Rb19BaCu4Sb8 (Cm) | PBEsol (remark: doubtful: the moment doesn't fit the electron count, so bands are partly filled on this k-mesh) | maximum atom-resolved spin moment 0.068 Bohr magnetons
La2PdCu3 (Fmmm), neutral La vacancy (next to 8 Cu and 4 Pd), 36-atom cell | PBEsol | electronic DOS in a window of about ±0.4 eV centered on the Fermi energy 0.588 states/eV per atom
BiSO (I4/mmm), (100) surface, 3.9 Å film | HSE06 | calculated band-gap energy 2.55 eV
MgAg₂Zn (Fm3̄m, No. 225), (110) surface plane, film thickness 4.5 Å | BLYP | work function 3.63 eV
NbW₃ (Fm3̄m, No. 225), (110) surface plane, film thickness 6.7 Å | PBEsol | surface formation energy 3.46 J/m^2
Ir₃Co (I4/mmm, No. 139), (100) surface plane, film thickness 7.5 Å | mBEEF | electronic DOS in a window of about ±0.2 eV centered on the Fermi energy 1.159 states/eV per atom | spin polarization near the Fermi level -9.70 % | maximum atom-resolved spin moment 2.078 Bohr magnetons
CaHg₂ (P6/mmm, No. 191), neutral V_Ca, Hg-rich environment, 36 atoms per supercell | SevenNet-0 (machine-learned potential) | E_form 0.17 eV
Hg2Zn3SeTe4 (Cm), Sb substituting for Te (site 3 of 4), 1 in 12 | PET-OMat-S (machine-learned potential) | energy of substitution 1.11 eV